Calculated properties

Q: What does optB88-vdW//rev-vdW-DF2 give for an adlayer of N(CH3)2 on Al-terminated θ-CuAl2(001) (1.46 nm² cell) (remark: not checked against measurements; the surface itself rearranges; may be far too high, as forms that rebuild the surface were set aside)?
A: The mean formation energy per adsorbate (6.8 per nm², against CH4(g), NH3(g) and H2(g)) is 1.57 eV.

Q: What does CCSD(T)//PBE0-D3(BJ) give for the gas-phase reaction InMe2(NiPr2) → InHMe2 + iPrN=CMe2 (remark: not checked against measurements)?
A: The reaction enthalpy at 298 K is 92.8 kJ/mol.

Task: estimate the r2SCAN meta-GGA result for an O atom (bonded to 1 In and 2 Ga; to 2 In and 2 Ga without the defect; 3.50 Å from the defect) at interstitial H (charge +1; as a hydroxyl; nearest metals Ga at 2.4 Å, In at 2.4 Å, Ga at 2.6 Å, Ga at 2.6 Å and In at 2.8 Å) in amorphous oxide of In and Ga in the atomic ratio 2:1 (remark: not checked against measurements; a learned potential made the glass; includes a lasting rearrangement of the glass; without the cell's charged background, about 0.2 eV higher per unit of positive charge; with the core hole its sign may differ).
Answer: initial-state O 1s binding-energy shift (relative to its element's mean in the defect-free film) -0.41 eV and initial-state O 1s binding-energy shift (relative to the same atom without the defect) -0.44 eV

Task: estimate the DFT-LDA result for rutile TiO2 with 2 La for Ti and 1 O vacancy in 8 formula units (lowest arrangement found, stress-free, space group P1, the ideal rutile cell's axes a ≤ b) (remark: the same calculation in PBEsol on the r2SCAN+rVV10 structure missed its lab check; the rutile cell is probably only metastable; the rutile cell is partly reconstructed).
Answer: optical permittivity along a 5.01, optical permittivity along b 5.13 and optical permittivity along c 5.51

Q: What does PBEsol ΔSCF on r2SCAN+rVV10 geometries give for an N atom (bonded to H and 2 Si, and to Hf of the surface) of intact adsorbed SiMe3(NHSiMe3) on clean monoclinic HfO2(-111) slab (adsorbate coverage of 0.76 per nm²) (remark: not checked against measurements; at best metastable, as a reacted form is lower)?
A: The core-level N 1s binding-energy shift (relative to N bonded to H and 2 Si in gaseous SiMe3(NHSiMe3)) is 0.57 eV.

Task: estimate the one-shot HSE06 on r2SCAN+rVV10 orbitals and geometries result for an antipolar o-Hf0.5Zr0.5O2 (001) film (Pbca, freestanding, 6 cation layers thick) (bare slab biaxially strained by +1.5%, Hf and Zr on alternating cation planes, indices based on a 10.0 × 5.2 × 5.1 Å unit cell) (remark: not checked against measurements; the k-mesh can miss a band edge).
Answer: ionisation energy (mean of both faces) 8.84 eV, electron affinity (mean of both faces) 3.48 eV and calculated band gap (counting any surface states) 5.36 eV

Q: What does HSE06 hybrid DFT give for a Ti-for-Be substitution (Ti_Be) in alpha-beryllium monoxide (remark: less sure for a partly filled d or f shell; the host's gap may be too narrow; this method missed its lab check)?
A: The transition level above valence band (+2/+1) is 3.27 eV, the transition level below conduction band (+2/+1) is 6.29 eV, the transition level above valence band (+1/0) is 5.41 eV, the transition level below conduction band (+1/0) is 4.16 eV, the transition level above valence band (0/-1) is 8.24 eV and the transition level below conduction band (0/-1) is 1.32 eV.

Q: What does ωB97M-V//ωB97X-D3(BJ) give for gaseous AlCl(OEt)⁻ (anion of: chloro(ethoxo)aluminium)?
A: The ground-state spin multiplicity is 1.

Q: What does RPBE//r2SCAN+rVV10 give for the reaction Ru(acac)2(CO)2 → Ru(acac)2(CO)* + CO* (with further changes of bonds; Ru(acac)2(CO)2 = bis(acetylacetonato)dicarbonylruthenium) on bare C54-TiSi2(001) (1.57 nm² cell) (remark: r2SCAN+rVV10 missed its lab check on barriers; a lower path may exist; the slab has a lower form)?
A: The transition-state energy (relative to the separated reactants) is 0.94 eV.

Q: What does scalar-relativistic LDA give for an isolated pair of neutral Na and Pt atoms (lowest electronic state found, head-on collision, by centre-of-mass energy) (remark: not checked against measurements)?
A: The distance of closest approach (at 300 eV) is 0.761 Å, the distance of closest approach (at 1000 eV) is 0.538 Å and the distance of closest approach (at 3000 eV) is 0.3706 Å.

Q: What does r2SCAN + a Boltzmann size-effect model give for B20 AlPt (P2_13, #198) (J ∥ [100] on (001), single crystal, Fuchs-Sondheimer-type diffuse surfaces with p = 0) (remark: not checked against measurements; its bulk resistivity comes from a calculation that missed its lab check; leaves out conduction by topological surface states)?
A: The thin-film resistivity at 295 K (5 nm thick) is 65.5 μΩ cm, the thin-film resistivity at 295 K (10 nm thick) is 45.4 μΩ cm and the thin-film resistivity at 295 K (20 nm thick) is 34.1 μΩ cm.

Q: What does transition-state theory on optB88-vdW//r2SCAN+rVV10 give for MoCl5 adsorbed on a full inhibitor layer of butylsilane (bound by SiH3(nBu) + H* → SiC4H11* + H2; 2.7 per nm²), less one molecule per cell, on amorphous Al2O3 with 7.2 OH per nm² (1.11 nm² cell) (remark: not checked against measurements; one patch of a glass that a learned potential made; the slab has a lower form; with estimated vibrations)?
A: The Arrhenius activation energy of molecular desorption (400 °C) is 1.29 eV, the log10 of the rate constant of molecular desorption in s⁻¹ (250 °C) is 5.8, the log10 of the rate constant of molecular desorption in s⁻¹ (400 °C) is 8.5 and the log10 of the rate constant of molecular desorption in s⁻¹ (550 °C) is 10.3.

Task: estimate the optB88-vdW//rev-vdW-DF2 result for a (1 1 0)-oriented surface of orthorhombic titanium monosilicide (TiSi) (Pnma, #62) (outer planes as cut: Si/Ti/Ti/Si at depths of 0.0/0.4/0.9/1.3 Å, axes: 6.5 × 3.6 × 5.0 Å) (remark: not checked against measurements).
Answer: surface energy 1.94 J/m2

Task: estimate the r2SCAN ΔSCF result for a random atom in amorphous oxide of In and Zn in the atomic ratio 1:3 (free of defects) (remark: not checked against measurements; a learned potential made the glass).
Answer: core-level In 3d binding-energy shift (relative to its element's mean in the defect-free film, mean over 8 sites) 0.01 eV, core-level In 3d binding-energy shift (relative to its element's mean in the defect-free film, lowest of 8 sites) -0.27 eV, core-level In 3d binding-energy shift (relative to its element's mean in the defect-free film, highest of 8 sites) 0.26 eV, scatter (1σ) of the core-level In 3d binding-energy shift (over 8 sites) 0.17 eV, core-level In 3d binding-energy shift (relative to its element's mean in the defect-free film, mean over the 3 sites where it's bonded to 5 O) -0.04 eV and core-level In 3d binding-energy shift (relative to its element's mean in the defect-free film, mean over the 5 sites where it's bonded to 6 O) 0.05 eV

Task: estimate the rev-vdW-DF2//r2SCAN+rVV10 result for a full inhibitor layer of butanethiol (bound by BuSH → C4H9S* + H*, opening a bond of the surface) on F/NH-terminated amorphous Si3N4 (4.3 F nm⁻², 4.3 NH nm⁻²) (grafting density 1.7 molecules/nm², 1.16 nm² simulation cell) (remark: r2SCAN+rVV10 missed its lab check on layers' densities and losses; one patch of a glass that a learned potential made; sensitive to the site; the slab has a lower form; this layer may not form).
Answer: mean reaction energy per molecule -1.23 eV and reaction energy of putting back the most weakly held molecule -1.05 eV

Q: What does PBEsol on r2SCAN+rVV10 geometries give for c-CeO2(100) (fluorite, Fm-3m, free-standing slab, 3 cation layers) (bare surfaces) (remark: not checked against measurements)?
A: The surface energy (mean of both faces) is 1.56 J/m2, the energy relative to the bulk cubic (fluorite, Fm-3m) phase is 958.8 meV per cation and the magnitude of the difference between its faces' vacuum levels is 0.00 eV.